## zinc-blende Ge0.5Si0.5 [F-43m, #216], Ga at the Si position (Ga_Si), ordered cell, defect charge -1, defect density 1e20 cm⁻³, scattering by free carriers not included
HSE06 (partly with r2SCAN force constants) + T-matrix and Boltzmann transport results
remark: the same calculation in r2SCAN missed its lab check on dopants that give free carriers; the real, disordered material conducts heat much less well
reduction in lattice thermal conductivity at 300 K: 44 %
increase in inverse thermal conductivity at 300 K: 5.9 m K/kW

## clean Si(001)-(2×1) with a subsurface As atom under the reaction site, reaction GeH4(g) → GeH3* + H* (dissociative adsorption) at the two atoms of one dimer (bare Si and bare Si), in-plane supercell area 2.36 nm²
transition-state theory on rev-vdW-DF2//r2SCAN+rVV10 results
remark: r2SCAN+rVV10 missed its lab check on barriers
base-10 logarithm of the rate constant (s⁻¹) at 800 °C, with the adsorbed state as the initial state: 10.4
base-10 logarithm of the rate constant (s⁻¹) at 1000 °C, with the adsorbed state as the initial state: 10.7

## gas-phase reaction InCl2I → InClI + Cl
a collision-limit estimate on ωB97M(2)//PBE0-D3(BJ) results
remark: not checked against measurements
log10 k_∞ (s⁻¹), upper bound, 200 °C: -22.3
log10 k_∞ (s⁻¹), upper bound, 300 °C: -15.4
log10 k_∞ (s⁻¹), upper bound, 400 °C: -10.5

## an O vacancy in amorphous In-Ga oxide (In:Ga = 3:1), mean over 5 sites with 4 In around the O site
HSE results
remark: a learned potential made the glass; not checked against measurements; the RPA puts such levels lower in energy; leaves out sites that trap nothing; some of its traps are shallow in r2SCAN, and may ionise in a larger cell
transition level ε(2+/0) measured down from the CBM: -0.26 eV
thermodynamic +2/0 transition level measured down from the CBM, both charges on a single site: -0.19 eV

## a shorted capacitor of tetragonal (P4mm) PbTiO3 (001) between SrO-ended SrRuO3(001) electrodes, 17 cation planes thick, ending in TiO2, cubic perovskite SrRuO3 strained to fit the film, abrupt single-domain model
TASK on r2SCAN+rVV10 geometries results
remark: not checked against measurements; sensitive to spin; carriers spilled into the film in r2SCAN+rVV10, so barriers and fields reflect a pinned band edge, not the interface
electric field across the film thickness (negative when opposing the polarisation): -5.1 MV/cm

## single N atom adsorbed on the fcc Rh(100) surface in each periodic cell, cell cross-section parallel to the surface: 116 Å²
r2SCAN + Boltzmann transport results
remark: this method missed its lab check
surface diffuseness 1 − p (0 = fully specular): 0.563
excess resistivity × film thickness per surface, thick-film limit: 3.75 μΩ cm nm
diffuse electron scattering cross section per defect: 17.8 Å²
Δ(ρt)/n_d with n_d in nm⁻² (clean surface as reference): 1.18 μΩ cm nm

## a-Si3N4, one N2 molecule, lowest-energy site in one cell, centered 2.52 Å from the nearest atom of the pristine glass, shortest N–N contact 2.39 Å
PBE0-D3(BJ) on r2SCAN+rVV10 geometries results
remark: not checked against measurements; a learned potential made the glass; for the intact gas, which may also react with the glass
binding energy of the dissolved species in the host (free gas as zero, negative if bound): 1.11 eV

## reaction Ir(hfac)* → Ir(CF3C(O)CC(CF3)O)* + H* on Ir(111), hfac: hexafluoroacetylacetonate
harmonic transition-state theory on rev-vdW-DF2 results
remark: this method missed its lab check on barriers
log10 k_fwd (s⁻¹) at 200 °C: 1.0
log10 k_fwd (s⁻¹) at 300 °C: 2.9
log10 k_fwd (s⁻¹) at 400 °C: 4.4
log10 k_b (s⁻¹ per site, unit coverages) at 300 °C: 2.5

## the aqueous conversion of [Fe(NO3)(H2O)5]²⁺ (pentagonal bipyramidal, sextet, ligand bound by 2 O) to [Fe(NO3)(H2O)5]²⁺ (octahedral, sextet, ligand bound by 1 O), ligand, in any protonation state: nitrate
ωB97M-V/SMD//B3LYP-D4 with 12 explicit outer waters and a learned potential's vibrations results
remark: not checked against measurements; unsure by about 10 kJ/mol
standard free energy change ΔG° at 25 °C: 12.0 kJ mol⁻¹

## Ti-substituted ScSi(010) (Sc-terminated, one Sc → Ti, site depth 4.8 Å), axes c < a < b
BEEF-vdW on rescaled rev-vdW-DF2 geometries results
remark: the same calculation in rev-vdW-DF2 missed its lab check on pure metals
substitutional energy of Ti at the Sc site (μ_Ti and μ_Sc from the pure solids): 0.40 eV

## corundum (alumina), As at the O position (As_O), net charge -1 e
r²SCAN results
As self-force constant along the softest principal axis: 13.5 eV/Å²
middle eigenvalue of the on-site force-constant matrix of As: 34.8 eV/Å²
on-site force constant of As along the stiffest direction: 47.9 eV/Å²

## Eu-substituted polar orthorhombic Hf0.5Zr0.5O2 with Eu on 18.8% of cation sites and 4.69% of the O sites vacant to compensate it, at zero stress, single quasirandom Hf13Zr13Eu6O61 supercell without domain walls, tensor axes: 1 long axis, 3 along P (P = 0 in fluorite)
GGA-PBEsol results
remark: not checked against measurements; the polar phase is strongly distorted; a more distorted form of the stress-free polar phase is lower
elastic constant C44: 57 GPa
elastic constant C55: 62 GPa
elastic constant C66: 76 GPa

## pristine TiN(100), reaction Ru(tmm)(CO)3 → Ru(tmm)(CO)2* + CO* (Ru(tmm)(CO)3 = tricarbonyl(trimethylenemethane)ruthenium) at a full inhibitor layer of CF3COOH (bound by CF3COOH → C2O2F3* + ½ H2; 5.6 per nm²), less one molecule per cell,, supercell area 1.78 nm², p_gas = 10 Pa
transition-state theory on optB88-vdW//r2SCAN+rVV10 results
remark: not checked against measurements; from a constrained structure, not a true saddle; its electronic state is in doubt; the product can fall back, so it assumes a further step that takes 1 s; with estimated vibrations
base-10 logarithm of the per-site net rate in s⁻¹ at 150 °C, assuming no competing reactions: -17.4
base-10 logarithm of the per-site net rate in s⁻¹ at 250 °C, assuming no competing reactions: -16.7
base-10 logarithm of the per-site net rate in s⁻¹ at 350 °C, assuming no competing reactions: -16.1

## Zr5Sn3 [P63/mcm, #193], crystal structure from r2SCAN
r2SCAN + Boltzmann transport with a constant mean free path results
remark: this method missed its lab check
Hall carrier density at 295 K from the absolute value of the average Hall coefficient: 2.19 ×10²² cm⁻³
Hall mobility per nm of mean free path at 295 K: 0.979 cm² V⁻¹ s⁻¹

## substitutional F on the O site in the TiN(001)/m-HfO2(010)/TiN(001) MIM stack, O-rich by 3.7 per nm², distance to the outermost electrode plane 2.0 Å, interface 1, neighbours: 2 Hf, 1 Ti, sheet density 9.4×10¹³ cm⁻²
HSE results
remark: one site in one model; not checked against measurements
E_f(E_F,electrode) relative to molecular F2 and molecular O2: -0.14 eV

## the gas-phase dissociation ZnH(NHtBu)⁺ → ZnH + NHtBu⁺ (rearranged)
ωB97M-V//ωB97X-D3(BJ) results
remark: not checked against measurements
E_diss at 0 K: 0.44 eV